DFT results

Q: What does r2SCAN+rVV10 give for the etch step (*O)3Si(OH) + H2O(g) + H2O(g) → (*O)2Si(OH)2 + *OH + H2O(g) (H2O breaking the Si-O back bond, with a second H2O as the proton's relay) on amorphous SiO2 with 1.4 free OH per nm² (at the Si that starts bonded to O at 1.62, O at 1.64, O at 1.64 and O at 1.66 Å, whose 1.66 Å bond breaks, 1.45 nm² cell) (remark: this method missed its lab check on barriers; a higher saddle may lie on the way; one patch of a glass that a learned potential made; one site of one small amorphous model; the barrier may be largely the molecule's release from another site; the surface is metastable, as it has a lower form)?
A: The activation barrier (from the adsorbed state) is 1.51 eV, the transition-state energy (relative to the separated reactants) is -0.49 eV and the reverse barrier (from the adsorbed products) is 2.01 eV.